DFT results

## HfZrGeTiO8 [I-4]
PBE results
remark: doubtful: the cell and its end members may not have kept one structure
energy of mixing from HfZr2TiO8 and HfGe2TiO8 in the I-4 structure: -50.10 meV/atom